Simulation summary

Task: estimate the r²SCAN result for SrPtWO6 (space group P312) (T = 600 K).
Answer: frequency below which heat is carried in 100 nm grains (50%) 61 cm-1 and frequency below which heat is carried in 100 nm grains (90%) 214 cm-1

Task: estimate the r2SCAN + spin-orbit coupling result for holes in hexagonal YGaO3 (space group P63cm).
Answer: Seebeck coefficient at 600 K (doping 1e+18 per cm³) 861 μV/K, Seebeck coefficient at 600 K (doping 1e+19 per cm³) 663 μV/K, Seebeck coefficient at 600 K (doping 1e+20 per cm³) 464 μV/K and Seebeck coefficient at 600 K (doping 1e+21 per cm³) 267 μV/K

Q: What does r2SCAN+rVV10 give for CrW2Te2Se4 (space group Pc) (remark: may be too low, without LO-TO splitting)?
A: The highest phonon frequency is 303 cm-1.

Q: What does r²SCAN give for BeSnAsP (space group Cc)?
A: The rms displacement at 298 K (As, a) is 0.082 Å, the rms displacement at 298 K (As, b) is 0.083 Å, the rms displacement at 298 K (As, c) is 0.084 Å, the rms displacement at 298 K (P, a) is 0.082 Å, the rms displacement at 298 K (P, b) is 0.083 Å and the rms displacement at 298 K (P, c) is 0.080 Å.

Q: What does r2SCAN + spin-orbit coupling give for conduction electrons in La2ScTaO7 (space group Imma)?
A: The Seebeck coefficient at 900 K (doping 1e+18 per cm³) is -736 μV/K, the Seebeck coefficient at 900 K (doping 1e+19 per cm³) is -538 μV/K, the Seebeck coefficient at 900 K (doping 1e+20 per cm³) is -339 μV/K and the Seebeck coefficient at 900 K (doping 1e+21 per cm³) is -143 μV/K.

Q: What does r²SCAN give for hafnium indium carbide MAX phase?
A: The highest phonon energy is 78 meV.

Task: estimate the HSE result for electrons in Y4Si2O7S3 (space group I41/amd).
Answer: Seebeck coefficient at 600 K (doping 1e+18 per cm³) -612 μV/K, Seebeck coefficient at 600 K (doping 1e+19 per cm³) -414 μV/K, Seebeck coefficient at 600 K (doping 1e+20 per cm³) -218 μV/K and Seebeck coefficient at 600 K (doping 1e+21 per cm³) -26 μV/K

Task: estimate the r²SCAN result for CuCd2InS4 (space group I-42m) (T = 300 K).
Answer: frequency below which heat is carried in 100 nm grains (50%) 43 cm-1 and frequency below which heat is carried in 100 nm grains (90%) 91 cm-1